Computed values

* Ag2In2SiSe6 in Cc: r2SCAN+rVV10 ΔEf -0.52 eV per atom
* CuSiAsS in R3m: r²SCAN average volume per atom 19.0 Å3/atom
* YAgCd in P-62m, hexagonal: PBEsol magnetization M 0.00 μ_B/atom
* YTe5 in P4/nmm, tetragonal, wavelength: 633, thickness: 10: PBE chroma C* 10, planar-surface αs 34 %, light transmittance τv for a 10-nm-thick layer 60 %, width of the photon-energy range with indefinite permittivity 1.71 eV
* Ga4As2Se3 in Imm2, orthorhombic: r²SCAN minimum direct band gap in r2SCAN (starting point of the model) 0.94 eV
* LiSrBr3 in P63/mmc, hexagonal: r²SCAN (remark: without LO-TO splitting) highest-frequency Γ mode without LO–TO splitting 232 cm^-1
* LaSeBr in Pca21: r2SCAN+rVV10 ρ_calc 5.22 g/cc, energy relative to competing phases 25 meV per atom, energy of cohesion 5.11 eV per atom
* NaAuGa in Imm2, orthorhombic: r²SCAN ρ_calc 7.81 g/cc, energy of cohesion 2.79 eV per atom, DOS at the Fermi level 0.34 per eV per atom